Computed values

## Cu(100) with 25% of its top-layer atoms replaced by Au
r²SCAN+rVV10 results
remark: the added element's arrangement is assumed
work function φ: 4.79 eV